When a silicon dangling bond with C_2O back-bonds near the interface of a SiO2 layer on 3C-SiC(001) (0.8 Å into the 3C-SiC from interface 1, total charge 0, reaction: Si• + H2 → Si-H + H) is calculated with DFT (r2SCAN) (remark: one path at one site in one model; the reactants have a lower arrangement; the products have a lower arrangement; only H's modes are counted; the same calculation in HSE06 missed its lab check), the zero-point energy of the transition state minus that of the reactant state, with hydrogen is -0.147 eV, the zero-point energy contribution to the forward reaction barrier for deuterium is -0.104 eV, the ΔZPE of the reverse barrier with hydrogen is -0.031 eV, the ΔE_ZPE,rev (D) is -0.022 eV, the ΔZPE of reaction for H is -0.117 eV and the ZPE correction to ΔE_rxn with D in place of H is -0.082 eV.